Computed values

When a single Mo adatom on β-Si3N4(10-10) with 4.5 NH2 and 4.5 NH per nm² (without surface reaction) is calculated with GGA-PBEsol (remark: the same calculation in r2SCAN+rVV10 missed its lab check; may include a change of the surface itself; rests on an intact structure that is metastable against reacting with the surface), the binding energy against the free atom (positive if bound) is 0.69 eV.

When a two-atom system of uncharged Li and Pb in free space (b = 0 trajectory on the lowest electronic state found, as a function of relative translational energy) is calculated with scalar-relativistic Hartree-Fock (remark: not checked against measurements), the distance of closest approach (at 300 eV) is 0.568 Å, the distance of closest approach (at 1000 eV) is 0.3673 Å and the distance of closest approach (at 3000 eV) is 0.2284 Å.

We ran GGA-PBEsol on the band of the Hf-N stretch of N bonded to two C and Hf (mixed with the rock of CH3 bonded to N; one mode per cell) at the reacting site after the step O-Hf(C5H5)(NMe2)2* → O-HfH(C5H5)(NMe2)* + MeN=CH2 (earlier: HfCp(NMe2)3 binds at O-H and loses NMe2 as HNMe2) on α-cristobalite SiO2(101) slab bearing 4.9 single silanols (≡Si-OH) per square nanometer of surface (in-plane cell area of 1.6 nm²) (remark: not checked against measurements; the product may have lower forms; rough, from few k-points) and found that its infrared intensity (per cell, summed over both in-plane directions) is 10 km/mol.

We ran r²SCAN on H at an interstitial site (H(i)) in monoclinic zirconia (net magnetization 1 μB (q = 0), 0 μB (q = -1), metastable geometry for q = 0) (remark: one charge is never the lowest (negative U); the host also self-traps holes; such energies were too low in their lab check) and found that its vertical emission energy if radiative (hole capture at charge -1) is 0.47 eV and its vertical photoionization energy (hole release from charge 0) is 3.74 eV.

We ran ωB97M-V/C-PCM//B3LYP-D4 with no outer waters on the aqueous half-reaction [Cu(OH)(H2O)5]²⁺ + H⁺ + e⁻ ⇌ [Cu(H2O)6]²⁺ (remark: the same calculation in ωB97M-V/SMD missed its lab check; a ligand is largely a radical, so the oxidation state is only formal) and found that its standard reduction potential vs SHE is 2.88 V.

We ran r2SCAN+rVV10 on an m-Hf0.5Zr0.5O2 (100) slab in vacuum (P21/c, 6 cation layers) (alternating Hf/Zr layers, 2 substitution(s) of 2 F for one O per 27 Å² cell on each side) (remark: not checked against measurements) and found that its mean bond length in cation layer 1 (counted from the surface, mean of both faces) is 2.110 Å, its mean bond length in cation layer 2 (counted from the surface, mean of both faces) is 2.147 Å and its mean bond length in cation layer 3 (counted from the surface, mean of both faces) is 2.133 Å.

We ran PBE0-D3(BJ) on gaseous LaCl3(AsH3) and found that its dipole moment is 1.27 D, its HOMO energy is -8.59 eV, its calculated HOMO-LUMO gap is 6.89 eV, its zero-point energy is 69.6 kJ/mol, its standard entropy at 298 K is 445 J/(mol K) and its harmonic wavenumber of the strongest infrared band is 315 cm-1.

We ran r²SCAN on an O atom (bonded to 4 In; 2.67 Å from the defect) at interstitial H (charge -1; as H on metal; nearest metals In at 1.8 Å, In at 1.9 Å, In at 2.8 Å, In at 2.9 Å and In at 3.5 Å) in amorphous In2O3 (remark: not checked against measurements; a learned potential made the glass; usually not the lowest form at this charge; without the cell's charged background, about 0.2 eV higher per unit of positive charge; with the core hole its sign may differ) and found that its initial-state O 1s binding-energy shift (relative to its element's mean in the defect-free film) is 0.64 eV and its initial-state O 1s binding-energy shift (relative to the same atom without the defect) is -0.17 eV.